First-principles data

We ran HISS+SOC on a (100) slab of SrTiN₂ (≈10-Å-thick layer) and found that its calculated energy gap is 3.00 eV.
We ran HSE on Sc₂Ir₃Zn in No. 164 and found that its calculated energy gap is 0.00 eV.
When AgZnPO₄ (100) in No. 82 (12.8 Å slab) is calculated with HSE, the calculated energy gap is 3.78 eV.
We ran HSE on SrSbO₂Cl (010) in No. 11 (12.5 Å slab) and found that its calculated energy gap is 4.30 eV.